1. BaGaTaO5 [C2/c]: DFT (r2SCAN) hole mass (harmonic mean over directions) 2.792 m_e